Calculated properties

We ran r2SCAN meta-GGA on the recoil ejection of H from the surface of H-terminated Si(100)-(2×1) (one H per dimer atom) after addition of 0.8 HF per nm² (kick along the outward normal to the H atom, which has 1 H-Si bond to the surface and lies 0.01 Å below the highest atom, 1.18 nm² cell at 0 K) and found that its length of its H-Si bond to the surface (before the kick) is 1.49 Å and its Bader charge of the kicked H (before the kick) is -0.61 e.